First-principles data

compound & method & remark & substitution energy E$_{sub}$ (Ni from FM bulk Ni, Ru to bulk Ru) [eV] & E$_{seg}$ (vs. equivalent site 4.2 Å deep, negative when this site is preferred) [eV] \\
\hline
Ni in place of one Ru atom in the top plane of the Ru(0001) surface & rev-vdW-DF2 & this method missed its lab check on pure metals & -0.03 & -0.36 \\